Simulation summary

Mo (110), bare, reaction PhPO3H2 → C6H6O3P* + H* (by O-H scission; PhPO3H2 = phenylphosphonic acid), surface cell area 1.12 nm² by rev-vdW-DF2//r2SCAN+rVV10 (remark: not checked against measurements) -> energy of the adsorbed products relative to the separated reactants -5.56 eV
CHCHCHCHC* + O* -> CHCCHCHC* + OH* on Ru (10-11) by rev-vdW-DF2 (remark: not checked against measurements) -> reaction energy with each species adsorbed separately 0.50 eV
reaction Mo((CH3)3CN)2(N(CH3)2)2* → Mo((CH3)3CN)2(N(CH3)2)* + N(CH3)2* on Mo/N-terminated β-Mo2N(001) by r2SCAN+rVV10//rev-vdW-DF2 (remark: this method puts whole depositions too far uphill; the program warned about an electronic state) -> reaction energy with each species adsorbed separately -0.08 eV
the reaction Ir(MeCp)(chd)* → Ir(cyclo[CH2CHCHCHCHCH])(MeCp)* + H* on Ir(211), chd: 1,3-cyclohexadiene by r2SCAN+rVV10//rev-vdW-DF2 (remark: this method puts whole depositions too far uphill; a pose with a barely broken bond is lower) -> reaction energy with each species adsorbed separately -1.43 eV
dimer-reconstructed Si(100)-(2×1) surface with each dimer atom capped by one H, etch step (*Si)SiI3 + I(g) → *Si• + SiI4(g) (I• breaking the last Si-Si back bond; once the site has reacted with 2 HI), 1.18 nm² supercell by r2SCAN+rVV10 (remark: not checked against measurements; its electronic state is in doubt; other bonds change too; without the halogen atom's spin-orbit coupling) -> reaction energy to the adsorbed products, referenced to the separated reactants, excluding desorption -1.48 eV
otherwise adsorbate-free Si(001) 2×1 surface with one Ga atom in the subsurface directly under the adsorption site, reaction Cl* + H* → HCl(g) (recombinative desorption) at the two atoms of one dimer (Si-Cl and Si-H), 2.36 nm² supercell by RPBE//r2SCAN+rVV10 (remark: not checked against measurements) -> reaction energy ΔEr to the isolated products 2.27 eV
Cu (111), bare, reaction Hf(NMe2)4 → C8H23HfN4* + H* (by C-H scission; Hf(NMe2)4 = tetrakis(dimethylamido)hafnium) at a full inhibitor layer of acetic acid (bound by AcOH → C2H3O2* + ½ H2; 6.7 per nm²), less one molecule per cell,, surface cell area 1.48 nm² by r2SCAN+rVV10 (remark: not checked against measurements; a product has no bond to the surface, and might desorb) -> energy of the adsorbed products relative to the separated reactants 0.13 eV
a-SiO2 (4.1 OH/nm²), reaction [CO2]H* + RuO4 → [CO2]ORuO2(OH)* at a full inhibitor layer of HCOOH (bound by HCOOH + OH* → CHO2* + H2O; 4.1 per nm²), surface cell area 1.45 nm² by optB88-vdW//r2SCAN+rVV10 (remark: not checked against measurements; one patch of a glass that a learned potential made; the slab has a lower form) -> energy of the adsorbed products relative to the separated reactants -2.03 eV
formation of C2H4* and an adsorbed hydrogen atom from C2H5* on silicon-terminated C49-type TiSi2(021) (Miller indices for a < c < b) by r2SCAN+rVV10//rev-vdW-DF2 (remark: not checked against measurements) -> reaction energy with each species adsorbed separately 0.28 eV
Co (0001), bare, reaction Mo(NMe2)4 → Mo(NMe2)3* + NMe2* (Mo(NMe2)4 = tetrakis(dimethylamido)molybdenum), surface cell area 0.84 nm² by RPBE//r2SCAN+rVV10 (remark: not checked against measurements) -> energy of the adsorbed products relative to the separated reactants 0.87 eV
β-Si3N4(0001) with 6.0 OH and 6.0 NH per nm², reaction N-H* + Hf(NMe2)4 → N-Hf(NMe2)3* + HNMe2 (Hf(NMe2)4 = tetrakis(dimethylamido)hafnium) at a full inhibitor layer of bis(dimethylamino)dimethylsilane (bound by SiMe2(NMe2)2 + H* → SiC4H12N* + C2H7N; 2.0 per nm²), less one molecule per cell,, 1.50 nm² cell by ωB97M-V//r2SCAN+rVV10 (remark: not checked against measurements; other bonds change too; the slab has a lower form) -> energy of the adsorbed products relative to the separated reactants -0.18 eV, ΔE, separated reactants → separated products -0.61 eV
the reaction CH3C* → CH3* + C* on N/Ti-terminated TiN(100) by optB88-vdW//rev-vdW-DF2 (remark: not checked against measurements) -> reaction energy with each species adsorbed separately 0.76 eV